## β-Si3N4 (P63/m), C on Si's site next to Ge on Si's site, charge 0, Cs symmetry, local vibrational mode: the highest of 4, mostly of atoms other than the defect's C, in a phonon gap
HSE06 at r²SCAN's lattice results
remark: its lab check passed, but had no case like this
ω_harm: 823 1/cm

## CH2C(C)C(C)CHO* → CH2C(C)C(C)CO* + H* on Ru(0001)
rev-vdW-DF2 results
C–H distance in the transition state, breaking bond: 1.56 Å
modulus of the imaginary harmonic frequency of the transition structure on a rigid slab: 733 1/cm
net QTAIM charge on the adsorbate in the transition state: -1.44 e
zero-point vibrational energy correction to the forward reaction barrier: -0.17 eV

## an isolated pair of neutral Cl and Pb atoms, lowest electronic state found, spin-unrestricted
scalar-relativistic r²SCAN results
mean-square total spin ⟨S²⟩ at a distance of 0.7 Å: 0.76
mean-square total spin ⟨S²⟩ at a distance of 0.8 Å: 0.76
mean-square total spin ⟨S²⟩ at a distance of 0.9 Å: 0.76
mean-square total spin ⟨S²⟩ at a distance of 1 Å: 0.76
mean-square total spin ⟨S²⟩ at a distance of 1.1 Å: 0.76
mean-square total spin ⟨S²⟩ at a distance of 1.2 Å: 0.76

## In-Ga-O in the amorphous phase (In:Ga at. ratio 1:5), Ga atom (bonded to 5 O at 1.84 to 2.25 Å), defect-free quenched configuration #2
r²SCAN results
remark: such values missed their lab check; a learned potential made the glass
⁷¹Ga NMR quadrupolar coupling parameter C_Q: -19.1 MHz
EFG tensor asymmetry: 0.69

## OsAl (Pm-3m), F migration by the interstitial mechanism, under 1 bar each of HF and H2, as if the solution stayed dilute and no compound formed
r²SCAN + harmonic transition-state theory results
remark: not checked against measurements
common logarithm of the permeability coefficient in atoms per metre per second at 100 °C: -41.0
common logarithm of the permeability coefficient in atoms per metre per second at 400 °C: -14.7
common logarithm of the permeability coefficient in atoms per metre per second at 800 °C: -2.5

## indium gallium zinc oxide (P2/m, #10), Al–O complex (Al_Zn–O_i), Ga and Zn ordered in rows, charge +1, C1 symmetry, atom: the defect's O, with 1 O, 1 Ga and 1 Al as neighbours
r²SCAN results
highest single-atom vibrational wavenumber with all other atoms frozen: 747 1/cm
Einstein wavenumber along the intermediate principal axis (all other atoms fixed): 636 1/cm
Einstein-oscillator wavenumber ν̃_E for one atom vibrating along its axis of smallest force constant in an otherwise rigid lattice: 247 1/cm

## N on O's site in amorphous In-Ga-Zn oxide (In:Ga:Zn = 2:1:1), at an O site originally bonded to Ga at 1.83 Å, Ga at 1.84 Å, Zn at 2.03 Å
HSE06 (relaxed in HSE06) results
remark: a learned potential made the glass; not checked against measurements, and a related check on crystals missed; one site in one model
E_c − ε(+/0): 0.68 eV
E_c − ε(0/-): 0.93 eV
ε(+/-) − E_v: 1.70 eV
ε(+/0) − E_v: 1.82 eV
ε(0/-) − E_v: 1.58 eV

## In-Zn-O in the amorphous phase (In:Zn at. ratio 1:1), O atom (neighbours Zn at 1.90 Å (which has 4 O), In at 2.23 Å (6 O), In at 2.31 Å (5 O), In at 2.32 Å (6 O)), quenched sample no. 4, free of defects, convolved with a 1 eV broadening function, energies calibrated on the observed peak of ZnO
r²SCAN with half a core hole results
remark: such values missed their lab check; a learned potential made the glass
onset energy of the oxygen K-edge NEXAFS spectrum at the 0.25 Mb level: 531.03 eV
O K-edge XAS intensity-weighted average energy (IWAE, 528–548 eV): 538.28 eV
oxygen K-edge absorption peak energy (1st of 3 peaks): 534.4 eV
photon energy of O K-edge absorption peak 2 of 3: 537.5 eV
O K-edge XANES peak position (peak 3 of 3): 538.9 eV